Compound  Symmetry  System  Method  Remark  Result  observed
C40 TaSi2  -  (11-22) slab  r²SCAN  -  work function Φ 4.56 eV  TaSi2 (P6222): work function = 4.71 eV (298 K)
tetragonal As1 Ba4 Bi1 O1  I4mm, No. 107  -  AFQMC on the volume (with the RPA's size correction)  -  AFQMC equilibrium volume 35.08 Å³/atom; ΔV/V (AFQMC − DFT) 0.0 %; bulk modulus K calculated with AFQMC 38 GPa  -
InGa2AlO6  C2/c  -  r²SCAN  -  incompressibility 182 GPa  -
Sc4SbS3  P63/mmc  (10-16) surface  r²SCAN  -  γ_surf 0.94 J/m^2  -
tetragonal F7 Mn2 Rb3  I4/mmm, No. 139  -  r2SCAN+U  -  formation energy from the elements -3.02 eV atom⁻¹  -
monoclinic Ag2 Cd1 Se1 Si1 Te3  Cm, No. 8  -  the RPA on the bulk modulus (on r2SCAN's orbitals)  -  RPA bulk modulus 45.9 GPa  -
ZrPd15In4  P4/mmm  (113) surface  r²SCAN  -  γ_surf 1.51 J/m^2  -
monoclinic B4 C1  Cm, No. 8  (021) slab  r²SCAN  may be polar  γ_surf 3.40 J/m^2  -
monoclinic Cs2 I8 Sr3  C2/m, No. 12  -  HSE06  -  calculated band gap 5.01 eV  -
tetragonal In1 K1 Se2  I-42d, No. 122  (101) slab  r2SCAN+rVV10  -  γ_surf 0.43 J/m^2  -
orthorhombic Mn1 O5 V2  Cmcm, No. 63  -  r2SCAN+U  -  max. atomic moment 3.94 μB; μ0M 0.00 T; energetic preference for ferromagnetism over the lowest-lying alternative ordering -12 meV per magnetic atom  -
monoclinic As1 K1 O2  Cc, No. 9  -  r²SCAN  -  incompressibility 27 GPa  -
cubic perovskite BaZrO3  -  -  diffusion Monte Carlo on cohesion (with LDA's fixed nodes)  -  E_coh (DMC) 6.93 eV atom⁻¹  -
monoclinic O9 Rb2 Ti4  C2/m, No. 12  -  r2SCAN+U  -  calculated density 4.00 g/cm3; decomposition energy (negative if stable) -7 meV atom⁻¹  -
tetragonal Nb2 O6 Sc1  P4_2/mnm, No. 136  reaction: anode_Li  the RPA on a reaction (on r2SCAN's orbitals, with some energies from r2SCAN)  from its rivals  RPA average voltage vs. Li down to 0.05 V 1.12 V  -
cubic Al1 Fe14 Ge1  Pm-3m, No. 221  -  r²SCAN  -  incompressibility 174 GPa  -
rhombohedral Al2 As2 O7 Sr1  R-3, No. 148  -  diffusion Monte Carlo on cohesion (with LDA's fixed nodes)  -  E_coh (DMC) 5.44 eV atom⁻¹  -
Ba6ZrS8  Fm-3m  -  r2SCAN+rVV10  -  incompressibility 45 GPa  -
LiCrSi2O6 pyroxene  C2/c, No. 15  -  r2SCAN+U  -  incompressibility 136 GPa  -
monoclinic Pt1 Y2 Zn1  P2_1/m, No. 11  (100) slab  r²SCAN  -  γ_surf 0.98 J/m^2  -
orthorhombic Se1 Si1  Cmc2_1, No. 36  -  diffusion Monte Carlo on cohesion (with LDA's fixed nodes, against r2SCAN+rVV10)  -  change in cohesive energy on going from DFT to diffusion QMC -0.12 eV atom⁻¹  -
orthorhombic B2 Cr2 Ir1  Pnnm, No. 58  -  r²SCAN  -  calculated density 10.65 g/cm3; decomposition energy (negative if stable) 33 meV atom⁻¹; cohesive energy 5.64 eV atom⁻¹; DOS at EF 0.57 per eV per atom  -
tetragonal In2 P4 Sn1 Zn1  I-42m, No. 121  (103) slab  r²SCAN  -  γ_surf 0.85 J/m^2  -
tetragonal Te4 Ti5  I4/m, No. 87  (110) slab  r2SCAN+rVV10  -  work function Φ 3.82 eV  -